According to RPBE on r2SCAN geometries, one impact of a neutral 25 eV Cl atom on bare monoclinic HfO2(-111) (incident along the normal, on a line that passes 0.80 Å from O 1.2 Å below the top and 1.59 Å from Hf 1.2 Å below the top, slab at 0 K, at the moment of the greatest force on the projectile) (remark: not checked against measurements; one trajectory, not a mean) has a potential energy relative to the slab at rest and the projectile at infinity of 13.47 eV.
At the DLPNO-CCSD(T)/CBS//B3LYP-D4 plus ωB97M-V/SMD solvation level, the reaction HBr + Ga(OH)2(AsH2)(H2O) → AsH3 + GaBr(OH)2(H2O) in aqueous solution (undissociated molecules at 1 mol/L in pure water, no explicit solvent) (remark: checked against only a few measurements) shows a Δ_rG(25 °C) of -72.8 kJ mol⁻¹.
According to rev-vdW-DF2, the Re_Mo-V_S defect pair in a free-standing 2H-MoS2 monolayer (remark: such values missed their lab check) has a (+/0) donor level above the valence band of 0.49 eV, a donor ionization energy (+/0) of 1.24 eV, a vacuum-aligned ε(+1/0) of -5.67 eV, an acceptor ionization energy (0/-) of 1.65 eV, a (0/-) acceptor level below the conduction band of 0.07 eV and a vacuum-aligned ε(0/-1) of -4.51 eV.
According to RPBE//r2SCAN+rVV10, the reaction Si-H* + RuCp2 → Si-Ru(C5H5)* + CpH (ligand exchange on a hydrogen-ended surface) on 2×1-reconstructed Si(100) with each dimer atom terminated by one H (1.18 nm² cell) (remark: not checked against measurements) has a pre-reaction adsorption energy, negative when bound of 0.36 eV and a reaction energy from separated reactants to separated products of 1.70 eV.
At the r2SCAN with HSE06 band edges level, an interstitial Au atom (Au_i) in anatase TiO2 (I4_1/amd) (in the growth that favours it most, with chemical potentials relative to the elements of 0 eV for Au) (remark: a lower state may be missing; not checked against measurements) shows an E_f(q = +3, E_F = E_VBM) of -3.64 eV, an E_f(q = +2, E_F = E_VBM) of -1.16 eV and an E_f(q = +1, E_F = E_VBM) of 1.09 eV.
According to optB88-vdW//rev-vdW-DF2, Al(N(CH3)2)(acac)* decomposition to Al(N(CH3)2)* + acac* over CoAl(110) (Al/Co-terminated) (acac: acetylacetonate) (remark: the same calculation in rev-vdW-DF2 missed its lab check; DFT didn't follow the whole path) has an energy barrier for the surface reaction from the adsorbed initial state of 1.19 eV.
At the r2SCAN+rVV10 level, one Cr atom on free-standing pristine monolayer GaS (remark: not checked against measurements) shows an activation energy for penetration of the sheet from the site where it lands of 1.12 eV and an E_b for penetration through the sheet, from the most stable site of 1.20 eV.
At the r2SCAN level, Ru-site Sn (SnRu) in CsCl-type AlRu (remark: not checked against measurements) shows a relaxation volume of 8.5 Å³, a slope of the defect formation energy versus biaxial strain in the (001) plane (tensile positive) of -126 meV/% and a dE_f/dε (uniaxial stress ∥ [100], tensile ε > 0) of -43 meV/%.